DFT results

| compound | symmetry | system | theory | remark | result | observed |
|---|---|---|---|---|---|---|
| Y2VO5 | C2/c | Ta_Y defect (6-fold site), 1 out of 8 | DFT-PBEsol | - | net μ_spin per cell 6 Bohr magnetons; largest local magnetic moment (spin contribution) 1.149 Bohr magnetons | - |
| InGa6P3Sb4 | Cm | Ga_Sb^× defect (site 3 of 4), 42-atom host supercell, chemical potentials taken from the elemental phases | vdW-DF-cx | doubtful: it includes the strain energy of another functional's geometry | formation energy 0.78 eV | - |
| ScWF6 | Fm-3m | V_W^× defect, cell size N_atoms = 32 | DFT-PBEsol | - | electronic density of states near the Fermi level (within about 0.4 eV) 0.736 states/eV per atom | - |
| (11-20) Cs5AuAs2 surface | R-3m | 12.3 Å thin film | DFT-HSE06 | - | valence band maximum below the vacuum level 1.99 eV | - |
| (110) RhZnSb surface | F-43m | 17.1 Å thin film | DFT-r2SCAN | - | calculated energy band gap 0.00 eV | - |
| BaBi2O4 | R-3m | - | r2SCAN+D3(BJ) | - | electron band mass 1.78 m₀ | - |
| SrScSn | - | thin (100)-oriented layer, around 7 Å in thickness, indices relative to the ordered structure's axes, outermost Sc exchanged for Mn | rev-vdW-DF2 | - | electronic density of states near the Fermi level (within about 0.2 eV) 0.958 states/eV per atom; spin polarization ratio near the Fermi energy -37.28 %; largest local magnetic moment (spin contribution) 3.689 Bohr magnetons | - |
| (101) Ta2Al surface | I4/mcm | 13.9 Å thin film | r2SCAN+SOC | - | calculated energy band gap 0.00 eV | bulk Ta2Al (P42/mnm): band gap = 0 eV (metallic, no gap) |
| h-boron nitride | - | Pb_B defect, 1 out of 24 | r2SCAN+rVV10 | - | substitution energy E_sub 8.09 eV | - |
| Ni5InP | P4/mmm | V_Ni^× defect (12-fold site), cell size N_atoms = 28 | DFT-PBEsol | - | electronic density of states near the Fermi level (within about 0.4 eV) 0.452 states/eV per atom | - |
| Bi2SSeTe | P21/m | - | r2SCAN+D3(BJ) | - | electron band mass 0.16 m₀ | - |
| MgSc2SnO6 | R3 | Ag_Mg defect, 1 out of 4 | DFT-PBEsol | - | net μ_spin per cell 1 Bohr magnetons; largest local magnetic moment (spin contribution) 0.418 Bohr magnetons | - |